At the r²SCAN+rVV10 level, TiO2 in the α-PbO2 structure with 2 Ti replaced by Sc and 1 oxygen vacancy in a cell of 12 formula units (lowest arrangement found, stress-free) (remark: this method missed its lab check; the rutile cell can't hold a distortion that may lower it; these methods wrongly put other TiO2 phases below rutile; the α-PbO2-type cell's phonons weren't tested) shows an energy relative to the rutile phase of -30.2 meV per formula unit.